Calculations on HCHO_ad on the molybdenum (110) facet already bearing Cp ligands at a surface density of 2.3 nm⁻² (simulation cell of 1.75 nm² in the surface plane) with rev-vdW-DF2 yield a closest C(ads)–Mo(surf) contact of 2.31 Å, a closest H(ads)–Mo(surf) contact of 2.09 Å, a closest O(ads)–Mo(surf) contact of 2.09 Å, a maximum C-H bond length within the adsorbate of 1.15 Å and an adsorbate C–O bond length of 1.43 Å.